DFT results

reaction Hf(MeCp)2(NH)* → Hf(MeCp)(NH)* + (MeCp)* on Hf/N-terminated HfN(100)
functional: optB88-vdW//rev-vdW-DF2
remark: this method puts whole depositions too far uphill; an adsorbate's ring lies on the surface, and has nearly left its metal
energy change of the surface reaction, each species adsorbed on its own: -0.18 eV

2H-MoS₂ [P6₃/mmc], Cl(S)–V(Mo) pair, 2H polytype, at the measured lattice, charge -3, atom: S with 2 Mo at 2.35 to 2.36 Å, 2.5 Å from the defect
functional: PBEsol ΔSCF on r2SCAN geometries
remark: such values missed their lab check, which had only other elements
ΔEB(S 2p) relative to the perfect crystal: -2.30 eV